| Compound | Symmetry | System | Functional | Remark | Result |
|---|---|---|---|---|---|
| NbO | Pm-3m | (100) facet | the study of adsorption in HSE06 (starting from r2SCAN's structures) | - | E_ads(H) from HSE06 -0.669 eV |
| CaRuSn2 | Cmcm | (010) facet | the study of adsorption in HSE06 (starting from r2SCAN's structures) | - | E_ads(H) from HSE06 -0.32 eV; E_ads(N) from HSE06 0.53 eV; difference in adsorption energies (H minus N) at the HSE06 level -0.853 eV |
| Ta3SeI7 | P6_3mc | (10-10) facet | the study of adsorption in HSE06 (starting from r2SCAN+rVV10's structures) | - | E_ads(H) from HSE06 0.60 eV |
| Ga2Te3 | Cc | (010) facet | the study of adsorption in HSE06 (starting from r2SCAN's structures) | at this coverage | E_ads(H) from HSE06 0.49 eV |
| klockmannite CuSe | P63/mmc | (0001) surface | the study of adsorption in HSE06 (starting from r2SCAN's structures) | - | E_ads(H) from HSE06 0.50 eV |
| LaNiRhIn | Pmma | (001) surface | the study of adsorption in HSE06 (starting from r2SCAN's structures) | - | E_ads(H) from HSE06 -0.135 eV; HSE06 adsorption energy of CO -0.20 eV; HSE06-calculated ΔE_H* − ΔE_CO* 0.06 eV |
| delafossite AgAlO2 | R-3m | (01-12) facet | the study of adsorption in HSE06 (starting from r2SCAN's structures) | at this coverage | E_ads(H) from HSE06 0.65 eV |
| LiRh4Al3 | Im-3m | (110) facet | the study of adsorption in HSE06 (starting from r2SCAN's structures) | - | E_ads(H) from HSE06 -0.74 eV; E_ads(S) from HSE06 -1.701 eV; difference in adsorption energies (H minus S) at the HSE06 level 0.96 eV |